{"compound": "SrGa₂Sb₂O₇", "space_group": "No. 155", "method": "r²SCAN", "electron effective mass [m0]": 0.94}
{"compound": "Na₂Be₂F₇", "space_group": "No. 12", "method": "r²SCAN", "electron effective mass [m0]": 6.40}
{"compound": "CsZn₂HP₂O₈", "space_group": "No. 64", "method": "r²SCAN", "electron effective mass [m0]": 0.52}
{"compound": "SrTmInBr₆", "space_group": "No. 163", "method": "r²SCAN+rVV10", "electron effective mass [m0]": 1.20}
{"compound": "rubidium hydrosulfide", "space_group": "No. 11", "method": "r²SCAN+rVV10", "electron effective mass [m0]": 0.41}
{"compound": "CdAl₂B₂₈", "space_group": "No. 1", "method": "r²SCAN", "electron effective mass [m0]": 0.81}
{"compound": "MgMnN2", "space_group": "R-3m", "method": "r²SCAN", "electron effective mass [m0]": 1.80}
{"compound": "InCl₂F", "space_group": "No. 71", "method": "r²SCAN+rVV10", "electron effective mass [m0]": 0.43}